With DFT (LDA), we obtain for the (100) surface of TiBrCl (space group P4/nmm) (4.4 Å film) a largest atomic spin magnetic moment of 1.408 μ_B.

Calculations on Al2TaVO8 (space group I-4, tetragonal) with DFT (PBEsol) (remark: doubtful) yield a reciprocal of the direction-averaged inverse hole effective mass of 2.339 m_0.

With DFT (LDA), we obtain for the (11-20) surface of HfTiC (space group R3m) (7.9 Å film) an electronic density of states near the Fermi level (within about 0.2 eV) of 0.916 states/eV per atom.

With PBE0@PBE, we obtain for NaCl-type MgTe(110) (16.7 Å slab) an ionization energy of 5.59 eV.

With PBE+D3, we obtain for Hg2ZnTe3(010) (space group Imm2, orthorhombic) (13.8 Å slab) an ionization energy of 4.95 eV.

Calculations on InSb(110) (11.7 Å slab) with DFT (PBEsol) (remark: doubtful: it includes the strain energy of another functional's geometry) yield a surface energy σ of 0.48 J/m2.

Calculations on Sc3GaN4(100) (space group I4/mmm, tetragonal) (4.5 Å slab) with DFT (PBE) yield an ionization energy of 3.77 eV.

With DFT (PBEsol), we obtain for KNa2TaNb2O9 (space group Pm, monoclinic) an enthalpy of formation of -2.65 eV atom⁻¹.

Calculations on the (11-20) surface of Li4PCl (space group R-3m) (6.3 Å film) with PBE0@PBE yield an electron affinity χ of 2.21 eV.

Calculations on NbSiAs(100) (space group P4/nmm, tetragonal) (7.0 Å slab) with PBE+SOC yield a work function φ of 4.45 eV.

Calculations on a Hg_{Al} center (next to 3 As and 1 P) in GaAl2P2As (space group P3m1, trigonal) (1 in every 8 substituted) with DFT (PBE) (remark: doubtful: it includes the strain energy of another functional's geometry) yield a ΔE_sub of 2.08 eV.

Calculations on WSiC2 (space group P3m1, trigonal) with DFT (LDA) yield an electronic density of states near the Fermi level (within about 0.2 eV) of 0.261 states/eV per atom and a ⟨v_F⟩ of 4.671 10⁵ m/s.

With optB88-vdW, we obtain for W3Mo4(110) (space group C2/m, monoclinic) (12.9 Å slab) an electronic density of states near the Fermi level (within about 0.2 eV) of 0.740 states/eV per atom.

Calculations on YAl3N4 (space group Cmmm, orthorhombic) with PET-OMat-S (machine-learned potential) yield a polycrystalline shear modulus in the Voigt-Reuss-Hill approximation of 134.3 GPa, a polycrystalline Young's modulus (Hill) of 329.9 GPa, a Hill-averaged Poisson ratio of 0.228, a polycrystalline longitudinal sound velocity of 9.066 km/s, a speed of sound (shear waves, polycrystal) of 5.380 km/s and a θ_D^el of 820.4 K.

With DFT (PBE), we obtain for rock-salt InN(001) (20.9 Å slab) a work function φ of 4.22 eV.

With DFT (PBE), we obtain for Ca4Zr4S7O5 (space group P1, triclinic) (remark: doubtful) a reciprocal of the direction-averaged inverse hole effective mass of 2.352 m_0.

With DFT (PBE), we obtain for MnBi(10-10) (space group P6_3/mmc, hexagonal) (11.2 Å slab) an average distance from each atom to its closest neighbor of 2.816 Å, a slab thickness d between the centres of the outermost atoms of 9.917 Å and a shortest interatomic distance of 2.754 Å.

Calculations on TiHfCN (space group P4/mmm, tetragonal) with DFT (LDA) yield an electronic density of states near the Fermi level (within about 0.2 eV) of 0.311 states/eV per atom and a ⟨v_F⟩ of 6.419 10⁵ m/s.

Calculations on a Va_{Bi}^{0} center in TlBi2 (space group P6/mmm, hexagonal) (36-atom supercell) with DFT (PBE) yield an electronic density of states near the Fermi level (within about 0.4 eV) of 0.450 states/eV per atom.

With r²SCAN+D3(BJ), we obtain for a 2D sheet of Mg2H2O3 (space group P-3m1, trigonal) (thickness of 2 layers) a thickness excluding van der Waals radii of 13.65 Å and a mean layer spacing of 7.232 Å.

Calculations on a 2D sheet of In4Ga4Se3STe4 with DFT (PBE) (remark: doubtful) yield an electron affinity χ of 3.88 eV.

Calculations on a 2D sheet of HSnPO3 (space group Cc, monoclinic) (thickness of 2 layers) with HSE06@PBE yield an ionization energy of 6.62 eV.

Calculations on the (100) surface of MgBi2O6 (space group P42/mnm) (7.3 Å film) with DFT (r2SCAN) yield a surface energy σ of 1.14 J/m2.

Calculations on TiPtSi2(010) (space group Pmc2_1, orthorhombic) (6.6 Å slab) with DFT (PBE) yield a work function φ of 4.81 eV.

Calculations on a Cd_{Au} center in YAuSn (space group P6_3mc, hexagonal) (Cd doping level: 8.33%) with DFT (r2SCAN) yield an electronic density of states near the Fermi level (within about 0.4 eV) of 0.251 states/eV per atom.

With DFT (r2SCAN), we obtain for HfZrTi2N4 (space group P-1, triclinic) an electronic density of states near the Fermi level (within about 0.4 eV) of 0.392 states/eV per atom.

Calculations on Co3Ni2Si10 (space group C2/m) with DFT (LDA) yield an electronic density of states near the Fermi level (within about 0.4 eV) of 0.226 states/eV per atom.

Calculations on a (110)-oriented slab of FeCo (thickness ≈ 10 Å, Ti substituted for the outermost Co) with DFT (PBEsol) (remark: doubtful) yield a magnetization M of 1.43 μ_B/atom.

Calculations on a Mn_{Mo} center in TaMo (space group Cmmm, orthorhombic) (Mn doping level: 25%) with optB88-vdW yield an electronic density of states near the Fermi level (within about 0.4 eV) of 0.712 states/eV per atom.

With DFT (PBE), we obtain for Al3PAs2 (space group Cc, monoclinic) a calculated minimum direct band gap of 1.716 eV.

With DFT (r2SCAN), we obtain for Hf3Zr2TiN6(100) (space group C2/m, monoclinic) (9.5 Å slab) a calculated band-gap energy of 0.00 eV.

Calculations on a 2D sheet of CrBr2Cl with hybrid DFT (HSE06) yield an electron affinity χ of 4.38 eV.